| Compound | Symmetry | System | Method | Remark | Calculated E$_{gap}$ [eV] | observed |
|---|---|---|---|---|---|---|
| tetragonal CuPbBi$_{2}$ | P4/mmm, no. 123 | - | DFT (LDA) | - | 0.00 | - |
| GeSe2 | I-42d | +3% uniaxial strain along [001] | DFT-HSE06 | - | 2.47 | unstrained GeSe2 (amorphous): optical gap = 2.2 eV (optical absorption) |
| Sn2VSe6 | - | sheet, +1.5% biaxial strain in its plane | DFT-PBE | - | 0.00 | - |
| tetragonal FeCo$_{3}$Ni$_{3}$Ge | P4mm, no. 99 | - | DFT-PBE | - | 0.00 | - |
| orthorhombic LuSbO$_{4}$ | P2$_{1}$2$_{1}$2, no. 18 | - | SCAN | - | 2.26 | - |
| cubic Ag$_{3}$Bi | Pm-3m, no. 221 | - | DFT (LDA) | - | 0.00 | - |
| monoclinic ordered Cd$_{0.5}$Zn$_{0.5}$O | Cm, no. 8 | (001) in-plane biaxial strain of +1.5% | DFT-PBE | doubtful: the gap is so narrow that the bands may be crossed or inverted | 0.10 | - |
| trigonal In$_{2}$GaAs$_{2}$Sb | P3m1, no. 156 | +1.8% shear deformation between [1-100] and [0001] | DFT (LDA) | - | 0.00 | - |
| monoclinic Na$_{3}$Cu$_{5}$O$_{4}$ | Cm, no. 8 | (001) in-plane biaxial strain of -0.8% | HSEsol | - | 2.22 | - |
| monoclinic ordered W$_{0.5}$Mo$_{0.5}$S$_{1.5}$Te$_{0.5}$ | P2$_{1}$/m, no. 11 | - | rVV10 | - | 0.52 | - |
| monoclinic MoTiCr$_{2}$N$_{4}$ | P2/m, no. 10 | - | LDA (VWN) | - | 0.00 | - |
| hexagonal ordered LuIn$_{0.5}$Ga$_{0.5}$O$_{3}$ | P-6m2, no. 187 | - | rSCAN | - | 2.60 | - |
| hexagonal MoHfS$_{4}$ | P-6m2, no. 187 | - | DFT-r2SCAN | - | 0.00 | - |
| orthorhombic ordered W$_{0.75}$Mo$_{0.25}$SeTe | Pmm2, no. 25 | uniaxially strained by -3% along [001], zero transverse strain | rev-vdW-DF2 | - | 0.66 | - |
| orthorhombic W$_{2}$MoSi$_{6}$ | C222, no. 21 | - | r²SCAN+rVV10 | doubtful: so small a gap may close between the k-points | 0.02 | - |
| monoclinic WReSeTe$_{3}$ | Pm, no. 6 | - | RPBE | - | 0.00 | - |